Calculated properties

At the PBEsol level, Mg6Sn5Bi [C2/m] shows a DOS near E_F (about ±0.4 eV) of 0.419 states/eV per atom.

According to optB86b-vdW, Co3Al3Si4 [Im-3m] has a DOS near E_F (about ±0.4 eV) of 0.290 states/eV per atom.